DFT results

[r2SCAN] TiCrB4 (P6/mmm, no. 191), spin-paired calculation: ρ_calc = 4.99 g/cm^3, crystal binding energy relative to isolated atoms = 6.15 eV atom⁻¹, electronic density of states at the Fermi level N(E_F) = 0.497 per eV per atom
[r2SCAN+U] CuMgCoO3 (P21/m, no. 11): ρ_calc = 5.55 g/cm^3, ΔE vs. competing phases = 45 meV per atom
[r2SCAN+U] Gd2Ni2O5 (Pmc21, no. 26): ρ_calc = 7.65 g/cm^3, ΔE vs. competing phases = 190 meV per atom
[r2SCAN] Li4NbO5 (P-1, no. 2): ρ_calc = 3.59 g/cm^3
[r2SCAN] Tl2Sn2TaO5 (P21/c, no. 14): ρ_calc = 7.75 g/cm^3, ΔE vs. competing phases = 46 meV per atom, crystal binding energy relative to isolated atoms = 5.04 eV atom⁻¹, electronic density of states at the Fermi level N(E_F) = 0.04 per eV per atom
[PBEsol] TaN (P-6m2, no. 187): ρ_calc = 15.27 g/cm^3, ΔE vs. competing phases = 22 meV per atom, electronic density of states at the Fermi level N(E_F) = 0.08 per eV per atom; vs experimental value: TaN (ε, hexagonal B35): density 14.3 g/cm³
[r2SCAN] La7Be3B39 (R3, no. 146): ρ_calc = 4.56 g/cm^3, ΔE vs. competing phases = 41 meV per atom, crystal binding energy relative to isolated atoms = 6.28 eV atom⁻¹, electronic density of states at the Fermi level N(E_F) = 0.09 per eV per atom
[r2SCAN+rVV10] Ag3As (Imm2, no. 44): ρ_calc = 9.46 g/cm^3, crystal binding energy relative to isolated atoms = 3.03 eV atom⁻¹, electronic density of states at the Fermi level N(E_F) = 0.218 per eV per atom
[PBEsol] Ti3CrCo4Si4 (Pm, no. 6): ρ_calc = 6.13 g/cm^3, ΔE vs. competing phases = 26 meV per atom, electronic density of states at the Fermi level N(E_F) = 0.74 per eV per atom
[r2SCAN] Ni2CoS6 (P-3, no. 147): ρ_calc = 4.55 g/cm^3, ΔE vs. competing phases = 7 meV per atom, crystal binding energy relative to isolated atoms = 3.96 eV atom⁻¹, electronic density of states at the Fermi level N(E_F) = 0.12 per eV per atom
[r2SCAN+U] CuCd3(O2)4 (P-1, no. 2): ρ_calc = 6.27 g/cm^3, ΔE vs. competing phases = 161 meV per atom
[r2SCAN] MoIrAl3 (R-3m, no. 166): ρ_calc = 7.94 g/cm^3, ΔE vs. competing phases = 76 meV per atom, crystal binding energy relative to isolated atoms = 5.29 eV atom⁻¹, electronic density of states at the Fermi level N(E_F) = 0.25 per eV per atom